First-principles data

RPBE ΔSCF on r²SCAN+rVV10 geometries gives a C atom (in C5H4; bonded to H and 2 C, and to Rh of the surface; one of 4 alike) of the adsorbed product of the step C5H5* → C5H4* + H* (earlier: Cp is adsorbed alone) on clean Rh(111) surface (surface coverage 1.01 nm⁻²) (remark: its lab check passed, but had no case like this; the product may have lower forms) a C 1s binding energy (referenced to the Fermi level, calibrated to one measured line) of 283.79 eV.

r²SCAN+rVV10 predicts that the band of the antisymmetric C-H stretch of CH2 bonded to two C (2 modes per cell) at the reacting site after the step O-H* + SiMe3(NC4H8) → O-SiMe2(NC4H8)* + CH4 on α-cristobalite SiO2(101) with 4.9 single silanols per nm² (1.6 nm² cell) (remark: not checked against measurements; the product may have lower forms) has an IR intensity per cell with the field normal to the surface of 15 km/mol.

LAK on r²SCAN geometries predicts that an O atom (bonded to 3 In and 1 Ga; 2.77 Å from the defect) at an O vacancy holding one H (charge +1; as H on metal; the missing O was bonded to 4 In; nearest metals In at 2.1 Å, In at 2.2 Å, In at 2.6 Å, In at 2.6 Å and In at 3.7 Å) in amorphous In-Ga-Zn-O (In:Ga:Zn = 3:1:1) (remark: such values missed their lab check; a learned potential made the glass) has a ¹⁷O QCC (C_Q) of -1.30 MHz.

r²SCAN+rVV10 predicts that the reaction O-H* + Hf(NEtMe)4 → O-Hf(NEtMe)3* + HNEtMe (first ligand exchange) on hydroxylated monoclinic HfO₂ (1̄11) with terminal OH, bridging OH and H₂O densities of 2.3, 2.3 and 2.3 nm⁻² respectively (periodic cell with a 1.31 nm² cross section) (remark: not checked against measurements; includes a rearrangement of the surface; other bonds change too) has an E(pre-reaction complex) − E(surface) − E(gas-phase reactant) of -1.56 eV.

harmonic transition-state theory on r²SCAN+rVV10//rev-vdW-DF2 gives the reaction Ti(CH3)Cl3* → Ti(CH2)Cl3* + H* on Al-terminated γ-TiAl(110) precovered with 6.6 C2H5 per nm² (simulation cell of 1.37 nm² in the surface plane) (remark: the same calculation in rev-vdW-DF2 missed its lab check on clean surfaces' barriers; the surface itself rearranges; the layer rearranges into a higher form than its reference, and a lower one may exist; may include a further rebuilding of the surface; the slab's lower magnetic state isn't used; may be too fast, as any rise to the separated fragments isn't counted) a log10(reaction probability per collision from the gas) at 300 °C, site blocking by the layer ignored of -24.4.

HSE06 on r²SCAN geometries gives an In atom (neighbours O at 2.07, 2.12, 2.13, 2.16 and 2.34 Å; nearest metal Zn at 3.11 Å; 5.35 Å from the defect) at an O vacancy holding one H (charge 0; as H on metal; the missing O was bonded to 3 In; nearest metals In at 2.1 Å, In at 2.2 Å, In at 2.3 Å, Ga at 3.0 Å and Zn at 3.4 Å) in amorphous In-Ga-Zn oxide (In:Ga:Zn = 4:2:3) (remark: a learned potential made the glass; it may ionize in a larger cell; this form is never the stable one in HSE06) an integrated s spin density within the atom's PAW sphere of 0.004 electrons, a p-projected spin density integrated over the atomic PAW sphere of 0.000 electrons and a spin-up minus spin-down d occupation in the atom's PAW sphere of 0.001 electrons.

TASK on r²SCAN+rVV10 geometries gives a shorted capacitor of polar (Pca21) ZrO2 (001) between W(110) electrodes (8 cation planes thick, bcc W strained to fit the film, abrupt single-domain model, polarization counted from cubic fluorite, with 1 O removed for each outermost cation at its top interface) (remark: not checked against measurements) an interface-averaged electron Schottky barrier in the up-polarized state minus that in the down-polarized state of -0.79 eV.

PBEsol ΔSCF on r²SCAN geometries gives an added Al atom (bonded to 3 O at 1.82 to 1.88 Å and 2 W at 2.69 to 2.92 Å; 0.6 Å outside the electrode's outer plane that the polarization points towards) at Al on W's site (0.6 Å outside the electrode's outer plane that the polarization points towards) in a stack of W(001)/o-Hf₀.₅Zr₀.₅O₂/W(001) heterostructure with excess O at an areal density of 6.0 nm⁻² (remark: atoms' shifts narrowly missed their lab check; one small model of the interface; the stack has a lower, rebuilt form; the oxide's binding energies are probably too high) an Al 2p BE (vs. E_F, calibrated to one measured line) of 73.86 eV.

transition-state theory on HSE06-D3(BJ)//r²SCAN+rVV10 predicts that the etch step (*Ge)2(*GeH)Ge(OH) + H2O(g) → (*Ge)2Ge(OH)2 + *GeH2 (H2O breaking the Ge-Ge dimer bond) on Ge(100)-(2×1), with one H on each dimer atom (1.28 nm² cell) (remark: r2SCAN+rVV10 missed its lab check on barriers) has a log₁₀[r(1 Torr, 25 °C)/s⁻¹] for reaction from the gas phase (r per free site) of -12.8, a log₁₀[r(1 Torr, 250 °C)/s⁻¹] for reaction from the gas phase (r per free site) of -6.3, a log₁₀[r(1 Torr, 600 °C)/s⁻¹] for reaction from the gas phase (r per free site) of -2.8, a log base 10 of the per-second reaction rate constant of the adsorbed species at 25 °C of -9.9, a log base 10 of the per-second reaction rate constant of the adsorbed species at 250 °C of -0.6 and a log base 10 of the per-second reaction rate constant of the adsorbed species at 600 °C of 4.3.

PBEsol on r²SCAN+rVV10 geometries predicts that a freestanding (1̄11)-oriented monoclinic ZrO₂ (P21/c) thin film with a thickness of 6 cation layers (adsorbate 2 H₂O on each face, 2 Y on Zr site(s) and 1 O vacancy per 44 Å² surface cell, dopants centred in the film) (remark: not checked against measurements) has a solution energy relative to bixbyite Y₂O₃ and monoclinic ZrO₂ of 0.639 eV per Y.

transition-state theory with Eckart tunneling on PBE0-D3(BJ)//ωB97X-D3(BJ) (ωB97X-V for some structures) predicts that the protolytic elimination of H₂ from RuH₂(PF₃)₄ + HCl to form RuHCl(PF₃)₄ in the gas phase (remark: the same calculation in ωB97M-V missed its lab check on rates) has a base-10 logarithm of the limiting high-pressure rate constant k_∞ in cm³ molecule⁻¹ s⁻¹ at 100 °C of -35.4, a base-10 logarithm of the limiting high-pressure rate constant k_∞ in cm³ molecule⁻¹ s⁻¹ at 200 °C of -30.6, a base-10 logarithm of the limiting high-pressure rate constant k_∞ in cm³ molecule⁻¹ s⁻¹ at 300 °C of -27.4 and a base-10 logarithm of the limiting high-pressure rate constant k_∞ in cm³ molecule⁻¹ s⁻¹ at 400 °C of -25.2.

PBEsol on r²SCAN geometries predicts that Rh migration by the interstitial mechanism in V2N (P-31m) (remark: not checked against measurements) has a migration barrier within the (001) plane of 2.06 eV, an activation energy for migration in three dimensions of 2.98 eV and a dissolution energy of Rh at the rate-limiting saddle point (reference: bulk rhodium) of 6.55 eV.